Calculated properties

Crystal; Space group; Functional; Formation enthalpy [eV/atom]
ZrMo2VSi4; Pmm2; r2SCAN; -0.24
SnGeO3; R3m; RPA@r2SCAN; -1.42
CsKAsH; P3m1; PBEsol; -0.32
Ba2SiSe5; Cm; PBEsol; -1.22